Simulation summary

compound & space group & case & theory & remark & result \\
\hline
clean (111) surface of nickel & - & surface Ni atom (bonded to 9 Ni, and to Cl and Mo of the adsorbate; 0.1 Å above the adsorbate-free surface's top heavy atom; one of 2 alike) beside the adsorbed product of the step MoCl5 → MoCl4* + Cl*, adsorbed at an areal density of 1.20/nm² & RPBE ΔSCF on r2SCAN+rVV10 geometries & its lab check passed, but had no case like this; the product may have lower forms; about the mean of a spin-split line & Ni 2p3/2 CLS relative to the substrate component -0.13 eV \\
a-InGaO (In:Ga = 1:5) & - & O atom (bonded to 4 Ga; to 3 Ga without the defect; 2.89 Å from the defect) at an O vacancy holding one H (charge -1; as H on metal; the missing O was bonded to 1 In and 2 Ga; nearest metals Ga at 1.7 Å, In at 1.9 Å, Ga at 2.1 Å, Ga at 3.1 Å and Ga at 3.6 Å) & r2SCAN & not checked against measurements; a learned potential made the glass; metals trap two of the electrons, and in HSE06 such forms are almost never as stable as charge +1; without the cell's charged background, about 0.2 eV higher per unit of positive charge; with the core hole its sign may differ & O 1s XPS binding energy shift (initial-state approximation) referenced to the mean of all O sites in the defect-free film 0.67 eV; O 1s BE shift (initial state only, same atom, defective minus pristine) 0.67 eV \\
protolytic cleavage of a ligand from Ti(CH₃)Cl₃ by CH₃CH(CH₃)OH yielding Ti(CH₃CH(CH₃)O)(CH₃)Cl₂ and HCl in the gas phase & - & - & PBE0-D3(BJ)//ωB97X-D3(BJ) & the same calculation in ωB97M-V missed its lab check on activation energies & ΔH‡(298 K) relative to separated reactants on the singlet surface 3.6 kJ mol⁻¹ \\
bare (1̄11) surface of monoclinic HfO₂ & - & surface O atom (bonded to 2 Hf, and to Sn of the adsorbate; 0.1 Å above the adsorbate-free surface's top heavy atom) beside intact adsorbed Sn(NMe2)4, adsorbed at an areal density of 0.76/nm² & r2SCAN ΔSCF on r2SCAN+rVV10 geometries & its lab check passed, but had no case like this & binding energy Eb of the oxygen 1s level with respect to the vacuum level of the surface without adsorbates (calibrated to one measured line) 534.72 eV; O 1s CLS relative to the substrate component -0.77 eV; ΔBE_initial(O 1s) vs. substrate peak -0.69 eV; final-state term of ΔEB(O 1s) relative to the substrate peak -0.08 eV \\
cubic Sc₂O₃ & - & point defect Co_Sc, 8a site, CN = 6 (O), d_avg = 2.12 Å & HSE06 & less sure for a partly filled d or f shell; a charge may not be stable; the carriers may be the host's own; the host's gap may be too narrow; this method missed its lab check & ε(3+/4+) − Ev 0.11 eV; Ec − ε(3+/4+) 5.61 eV; ε(+/3+) − Ev 0.13 eV; Ec − ε(+/3+) 5.58 eV \\
rutile TiO₂ & - & point defect Ni_Ti, charge 0, atom: Ti with 6 O at 1.93 to 2.00 Å, 3.5 Å from the defect & PBEsol ΔSCF on r2SCAN geometries & such values missed their lab check, which had only other elements; metastable, as the same atoms form a lower defect; the ground state's spin is unsure & binding-energy shift of the Ti 2p photoemission peak from its position in the defect-free material -0.04 eV \\
amorphous Si3N4 with 4.3 NH2 and 4.3 NH per nm² & - & etch step (*N)Si(OH)3 + H2O(g) + H2O(g) → *NH + H2O(g) + Si(OH)4(g) (H2O breaking the last Si-N back bond, with a second H2O as the proton's relay; once the site has reacted with 2 H2O), at the Si that starts bonded to O at 1.63, O at 1.64, O at 1.64 and N at 1.71 Å, whose 1.71 Å bond breaks, 1.16 nm² cell & rev-vdW-DF2//r2SCAN+rVV10 & not checked against measurements; its edge-sharing tetrahedra may be unusually reactive; one patch of a glass that a learned potential made; one site of one small amorphous model; the surface is metastable, as it has a lower form & E(separated products) − E(separated reactants) 0.55 eV; reaction energy ΔEr (free reactants to adsorbed products, desorption excluded) -1.12 eV; desorption energy E_des of both gas-phase products 1.67 eV \\
Mo1 Si2 & I4/mmm & Fe hopping between interstitial positions & r2SCAN & not checked against measurements & activation energy for migration within the (001) plane 2.70 eV; activation energy for migration in three dimensions 2.91 eV \\
gaseous Y(EtCp) & - & name: (ethylcyclopentadienyl)yttrium & G0W0@ωB97X-D3(BJ)//ωB97X-D3(BJ) & not checked against measurements; a ground state's spin is unsure & vertical ionization energy from occupied level 1 (counted from the HOMO, degenerate levels as one) 5.4 eV; vertical ionization energy from occupied level 2 (counted from the HOMO, degenerate levels as one) 8.9 eV; vertical ionization energy from occupied level 3 (counted from the HOMO, degenerate levels as one) 9.1 eV; vertical ionization energy from occupied level 4 (counted from the HOMO, degenerate levels as one) 12.3 eV; vertical ionization energy from occupied level 5 (counted from the HOMO, degenerate levels as one) 12.4 eV; vertical ionization energy from occupied level 6 (counted from the HOMO, degenerate levels as one) 12.8 eV \\
a-InZnO (In:Zn = 1:5) & - & O atom (bonded to 1 In and 2 Zn at 1.94 to 2.06 Å), pristine structure from quench run 6 & HSE06 on r2SCAN geometries & such values missed their lab check; a learned potential made the glass & ¹⁷O quadrupolar coupling constant C_Q 2.80 MHz \\
amorphous In-Ga-Zn oxide (In:Ga:Zn = 3:2:1) & - & O atom (bonded to 1 In and 2 Ga; 2.81 Å from the defect) at an O vacancy holding one H (charge +1; as H on metal; the missing O was bonded to 2 In and 1 Ga; nearest metals In at 1.9 Å, In at 2.1 Å, Ga at 2.7 Å, Ga at 3.1 Å and Ga at 3.4 Å) & r2SCAN & such values missed their lab check; a learned potential made the glass & ¹⁷O quadrupolar coupling constant C_Q 5.92 MHz; quadrupole asymmetry parameter η 0.59 \\
cyclo[CH₂CH₂CH₂CH₂CH₂] on the Al/Cu-terminated η2-CuAl(001) surface (b < c < a setting) & - & - & optB88-vdW//rev-vdW-DF2 & the same calculation in rev-vdW-DF2 missed its lab check & E_ads (negative if bound) -0.51 eV; ΔEf [CH₄(g)/H₂(g) reference] 2.97 eV \\
NiSi & Pnma & interstitial O, most stable site, O next to 1 Si and 3 Ni & r2SCAN & - & Bader charge on O -1.43 e; O Bader volume 9.7 Å³ \\
Al-doped m-ZrO₂ (P21/c), 12.5 cat% Al, with 3.12% compensating O vacancies & - & epitaxially strained to the (001) plane of the polar phase at -2% biaxial strain, in its own lowest-energy orientation, single Zr₂₈Al₄O₆₂ SQS & r2SCAN+rVV10 & - & effective coordination number of Al 5.5; average bond length of Al 1.913 Å; effective coordination number of Zr 6.4; average bond length of Zr 2.116 Å; effective coordination number of O 3.2; average bond length of O 2.083 Å \\
isolated Cr adatom at the A step of stepped Rh(111) (square microfacet) & - & - & r2SCAN+rVV10 & the slab's magnetism may be an artefact & step-foot site energy referenced to the terrace -0.980 eV \\
4H-SiC & P6₃mc & nearest-neighbor V_Si–P_C pair, 4H polytype, charge -3, on the Si site with 4 C at 1.88 to 1.89 Å and the C site with 4 Si at 1.89 Å, atom: P with 3 Si at 2.18 Å, part of the defect & r2SCAN ΔSCF & such values missed their lab check, which had only other elements & ΔEB(P 2p) relative to P_Si (q = +1) -5.35 eV; initial-state term of ΔEB(P 2p) (reference: P on the Si site, defect charge +1) -5.08 eV; final-state screening term in ΔEB(P 2p) relative to P_Si(q = +1) -0.27 eV \\
a-GaZnO (Ga:Zn = 1:2) & - & Ga atom (with a share of the trapped electrons; neighbours O at 1.88, 2.06, 2.07 and 2.12 Å; nearest metal Zn at 2.47 Å; 1.58 Å from the defect) at an O vacancy (charge 0; the missing O was bonded to 1 Ga and 2 Zn; nearest metals Zn at 1.3 Å, Ga at 1.6 Å, Zn at 2.2 Å, Zn at 3.4 Å and Ga at 3.4 Å) & HSE06 on r2SCAN geometries & such values missed their lab check; a learned potential made the glass & ⁷¹Ga quadrupolar coupling constant C_Q -23.5 MHz; quadrupole asymmetry parameter η 0.56 \\
Pd in place of one Si atom 4.2 Å below the Ru/Si-terminated CsCl-type RuSi(110) surface & - & - & r2SCAN+rVV10 on rescaled rev-vdW-DF2 geometries & the same calculation in rev-vdW-DF2 missed its lab check on pure metals & substitution energy E_sub (Pd on the Si site, elemental solid reference states) 2.49 eV \\
bilayer of α-In2Se3-type In2S3 (fourfold side down) on α-In2Se3-type In2S3 (fourfold side up) in AcBbA AbBcA stacking & - & εxx = εyy = +4%, atomic planes listed from the bottom, A/B/C for anions and a/b/c for cations & HSE06-D3(BJ) on r2SCAN+rVV10 geometries & not checked against measurements; sensitive to the layer spacing, which this method didn't relax & stacking energy relative to AcBbA BcCaB 161.13 meV per unit cell \\
tetragonal GeO₂ & - & point defect Fe_Ge, charge -1, spin 5/2, about D2h symmetry, nucleus: Fe with 6 O at 1.96 to 1.99 Å, part of the defect and with the most spin & r2SCAN on HSE06 geometries & transition-metal guests' couplings missed their lab check; the orbital term is left out, and may be large & ⁵⁷Fe Fermi contact coupling -16.7 MHz; iron-57 axial hyperfine constant (A∥ − A_iso)/2 -0.12 MHz \\
monoclinic ZrO2 & P21/c & Ag on Zr's site, charge -2, spin 1/2, about C1 symmetry, nucleus: Zr with 7 O at 1.99 to 2.28 Å, 3.71 Å from the atom with the most spin & DD-PBE0 on HSE06 geometries & - & local spin population from Voronoi analysis 0.005 electrons \\
aqueous Si–N hydrolysis (cluster: SiF₃-NHBH₂, model for: SiBN, reagent: H2O, assisting species: H₃PO₄) & - & with 3 extra explicit water molecules and 1 M etchant, via an associative route & ωB97M-V/C-PCM//B3LYP-D4 & this method missed its lab check & relative Gibbs energy of TS4 (Si-N bond breaking, 25 °C, separated reactants set to zero) 29.6 kJ mol⁻¹; ΔG of the product complex vs. separated reactants (25 °C) -18.1 kJ mol⁻¹ \\
Ir(hfac)(CO)2 adsorbed on Ir(111) precovered with 4.3 C2H5 per nm² & - & 1.61 nm² cell, hfac: hexafluoroacetylacetonate & RPBE//rev-vdW-DF2 & the same calculation in rev-vdW-DF2 missed its lab check on clean surfaces & E_ads (negative if bound) 1.36 eV; change in adsorption energy relative to the clean surface (positive = weaker binding) 1.43 eV \\
gas-phase insertion Ti(N(CH3)2)2Cl2 + SiCl2 → Ti(N(CH3)2)2(SiCl3)Cl & - & - & PBE0-D3(BJ)//ωB97X-D3(BJ) & the same calculation in ωB97M-V missed its lab check on transition metals' reaction enthalpies & enthalpy change of the reaction at 298 K -105.0 kJ mol⁻¹ \\
gaseous MoO(Me-amd) & - & name: (N,N'-dimethylacetamidinato)oxomolybdenum & binary-encounter-Bethe (BEB) theory on G0W0 levels//ωB97X-D3(BJ) & not checked against measurements & σ_max (total electron-impact ionization) 22.9 Å²; electron ionization (EI) cross-section peak energy 76 eV \\
reaction Co(CO)₃(NO)* → Co(CO)₃* + NO* on Al/Co-terminated CoAl(110) precovered with 4.4 CH₃ per nm² & - & in-plane cell area 0.91 nm² & r2SCAN+rVV10//rev-vdW-DF2 & the same calculation in rev-vdW-DF2 missed its lab check on clean surfaces' barriers; the layer rearranges into a higher form than its reference, and a lower one may exist; the barrier may be too high, as the path starts above the reactants' lowest state; the saddle has no imaginary mode on a rigid slab; the energy of spin polarization is rev-vdW-DF2's; the slab's lower magnetic state isn't used & ETS − EIS, with the adsorbed reactant as initial state 0.84 eV \\
C & Fd-3m & interstitial C, net spin 1 μB at charge -1 and 0 μB at charge -2, in a metastable form at charge -2 & HSE06 + one-dimensional multiphonon theory & one charge would lose its carrier to a band; from an extrapolated curve; such values missed their lab check badly, and real capture can be far faster & direct non-radiative multiphonon capture cross-section for electrons at 300 K, defect initially in charge state -1 1.2e-19 cm²; direct non-radiative multiphonon capture cross-section for electrons at 150 K, defect initially in charge state -1 2.7e-21 cm²; direct non-radiative multiphonon capture cross-section for electrons at 450 K, defect initially in charge state -1 7.4e-19 cm²; direct multiphonon electron capture coefficient at 300 K for the defect in charge state -1 2.1e-12 cm³/s; activation energy of the electron capture cross-section near 300 K, charge state -1 0.13 eV \\
GeS₂ in non-crystalline form & - & one HCl molecule, transition state with closest guest–host pair H···S at 1.97 Å, in one cell's bottleneck centred 2.56 Å from the nearest atom of the glass without the guest & r2SCAN+rVV10 & a learned potential made the glass; for the intact gas, which may also react with the glass & sum of the net Bader charges of the molecule's atoms -0.06 e; intramolecular bond length 1.325 Å; maximum atomic displacement of the glass 0.68 Å; distortion energy of the glass matrix 0.44 eV \\
bare Mo(110) & - & intact adsorbed tBuNH2, coverage 0.89 per nm² & r2SCAN on r2SCAN+rVV10 geometries & - & Φ_(surface+adsorbate) 3.48 eV \\
bare (001) surface of C54-TiSi₂ & - & surface Ti atom (bonded to 8 Si, and to S of the adsorbate; 0.1 Å below the adsorbate-free surface's top heavy atom) beside reacted SF4 (split into S (on Si and Ti), 3 × F (on Ti) and F (on Si and Ti)), adsorbed at an areal density of 0.64/nm² & r2SCAN ΔSCF on r2SCAN+rVV10 geometries & its lab check passed, but had no case like this; the thin slab distorts; the surface is metastable, as it has a lower form; its calibration, in a metal, may not carry over; other products may be lower & Ti 2p3/2 core-level binding energy relative to EF (calibrated against one experimental peak) 453.79 eV \\
bixbyite In2O3 & Ia-3 & interstitial O next to interstitial O, charge -2, C1 symmetry, local vibrational mode: the 2nd highest of 5 & r2SCAN & - & squared amplitude of the normalized mass-weighted eigenvector on one O atom at a distance of 2.55 Å from the defect O 0.34; squared amplitude of the normalized mass-weighted eigenvector on one O atom at a distance of 2.54 Å from the defect O 0.24; mode localization (kinetic energy fraction) on the defect's O atom closest to In 0.16; squared amplitude of the normalized mass-weighted eigenvector on one O atom at a distance of 2.64 Å from the defect O 0.02; squared amplitude of the normalized mass-weighted eigenvector on one O atom at a distance of 2.63 Å from the defect O 0.02 \\
chromium-doped tetragonal Hf₀.₅Zr₀.₅O₂ (space group P42/nmc) with Cr on 12.5% of its cation sites and compensating vacancies on 3.12% of its O sites & - & fully relaxed, single Hf₁₄Zr₁₄Cr₄O₆₂ SQS & LDA & the same calculation in r2SCAN+rVV10 missed its lab check; the tetragonal cell is distorted, and is tetragonal only on average & ΔE vs. Pca2_1 4.0 meV per formula unit \\